the second transition state in the aqueous cleavage of the Si-C bond of Si(OH)3-CH2OH (a cluster model of a low-k film, as made or after a plasma) by HF2⁻, 3 further explicit waters, etchant at 1 mol/L, associative path; at this point: Si-C breaks and H transfer by B3LYP-D4/C-PCM -> interatomic distance r(Si-C) for the bond to the departing group 2.303 Å, imaginary-mode frequency νi (magnitude) 834 cm^-1
gas-phase dissociation Sn(CH2Ph)Cl3 → SnCl3 + CH2Ph by r2SCAN-D4//ωB97X-D3(BJ) (remark: not checked against measurements) -> bond cleavage energy at 0 K 2.09 eV
low-density a-InGaZnO4 model with ρ = 4.75 g·cm⁻³, O atom (neighbours Ga at 1.81 Å (which has 4 O), In at 2.04 Å (4 O), Zn at 2.40 Å (5 O); 3.43 Å from the defect) at an O vacancy (charge 0; the missing O was bonded to 1 In and 2 Zn; nearest metals In at 2.0 Å, Zn at 2.2 Å, Zn at 2.6 Å, Ga at 3.1 Å and Ga at 3.3 Å) by LAK on r2SCAN geometries (remark: such values missed their lab check; a learned potential made the glass; includes a lasting rearrangement of the glass) -> C_Q(¹⁷O) 4.28 MHz, asymmetry parameter η of the electric field gradient tensor 0.88
O vacancy near the interface of HfO2/SiO2 on Si(001), 0.5 Å into the amorphous SiO2 from interface 2, the first interface of SiO2 with HfO2, at a site bonded to 2 Hf + 1 Si by HSE06 (remark: one site in one model; the defect moves or rebonds away from this site; this method missed its lab check) -> Fermi energy relative to the Si VBM at which charge states +2 and 0 are equally stable 0.91 eV, trap depth below the Si conduction band, +2/0 transition 0.21 eV, +2/0 CTL referenced to the VBM of amorphous SiO2 4.45 eV, trap depth below the conduction band of amorphous SiO2, +2/0 transition 3.02 eV, +2/0 CTL referenced to the VBM of amorphous HfO2 4.11 eV, trap depth below the conduction band of amorphous HfO2, +2/0 transition 1.44 eV